First-principles data

nickel(IV) oxide, two-dimensional crystal, bilayer, one layer rotated by 180°, O directly above Ni by TASK => CBM depth below vacuum 6.94 eV
Hf1 S1 Se1, two-dimensional crystal, bilayer, one layer rotated by 180°, Se directly above Hf by LDA => CBM depth below vacuum 5.34 eV
ordered InSe₀.₅S₀.₅, two-dimensional crystal, two monolayers in the same orientation, sulfur above selenium by HSE06@PBE (remark: doubtful) => CBM depth below vacuum 4.11 eV
SnHgSe2, sheet by PBEsol+D3 (remark: doubtful) => CBM depth below vacuum 4.42 eV
As1 Ga1 Si1 Te1, two-dimensional crystal, two monolayers in the same orientation, tellurium above silicon by r2SCAN+D3(BJ) (remark: doubtful) => CBM depth below vacuum 4.58 eV
At2 Sn1, two-dimensional crystal, bilayer, parallel stacking, At over At by rVV10 => CBM depth below vacuum 4.14 eV
F1 I2 La1, two-dimensional crystal, bilayer, one layer rotated by 180°, I directly above La by HSE06+D3 => CBM depth below vacuum 3.35 eV
ordered GaTe₀.₅Se₀.₅, two-dimensional crystal, bilayer, one layer rotated by 180°, Se directly above Te by r2SCAN (remark: doubtful) => CBM depth below vacuum 3.63 eV